IrLa3 (Pnma, no. 62), (100) surface, film 7.3 angstroms in thickness by MACE-MPA-0 (machine-learned potential) -> surface energy per unit area 0.8 J m⁻²